Calculated properties

Compound	Symmetry	Case	Theory	Remark	Result
W2Mo5N7	P-6m2	+3% biaxial strain in the (0001) plane	rev-vdW-DF2	-	electronic density of states near the Fermi level (within about 0.4 eV) 0.615 states/eV per atom
HfMoN2	P-3m1	P-3m1 atomic arrangement with 8% mixed pairs	PBEsol	-	electronic density of states near the Fermi level (within about 0.4 eV) 0.407 states/eV per atom
Li2Ga5	P4/mbm	-	MS2	doubtful: the k-mesh, or the interpolation on it, may be too coarse	electronic density of states near the Fermi level (within about 0.4 eV) 0.319 states/eV per atom
Fe5NiO8	R-3m	-	PBEsol	not the ground state; doubtful	electronic density of states near the Fermi level (within about 0.4 eV) 0.850 states/eV per atom; spin polarisation near the Fermi level -18.48 %; largest atomic spin magnetic moment 3.623 Bohr magnetons
HfTaC2	Cm	-	LDA	-	electronic density of states near the Fermi level (within about 0.4 eV) 0.262 states/eV per atom
Mn3GaN	Pm-3m	spin polarisation off	SCAN	-	electronic density of states near the Fermi level (within about 0.4 eV) 1.365 states/eV per atom
Ge7SiC8	P3m1	(0001) in-plane biaxial strain of +0.8%	GFN1-xTB (tight binding)	-	electronic density of states near the Fermi level (within about 0.4 eV) 0.207 states/eV per atom; strain energy per atom 1.329 meV atom⁻¹; average in-plane normal stress (+ tensile, − compressive) 2.008 GPa
RuNiCuAl3	Cmcm	-	LDA	-	electronic density of states near the Fermi level (within about 0.4 eV) 0.446 states/eV per atom
NaInPCl	P2/m	at 3 GPa	PBE	doubtful	electronic density of states near the Fermi level (within about 0.4 eV) 0.211 states/eV per atom
VO2(B)	-	-	PBEsol	-	electronic density of states near the Fermi level (within about 0.4 eV) 0.431 states/eV per atom; spin polarisation near the Fermi level 82.04 %; largest atomic spin magnetic moment 0.789 Bohr magnetons
FeNi2	Cmcm	-	PBE	-	electronic density of states near the Fermi level (within about 0.4 eV) 0.923 states/eV per atom; spin polarisation near the Fermi level -58.32 %; largest atomic spin magnetic moment 2.736 Bohr magnetons; energy difference ΔE with respect to the I4/mmm ordered configuration -13.27 meV atom⁻¹
VSe2	P-3m1	-	WC	-	electronic density of states near the Fermi level (within about 0.4 eV) 0.662 states/eV per atom; largest atomic spin magnetic moment 0.204 Bohr magnetons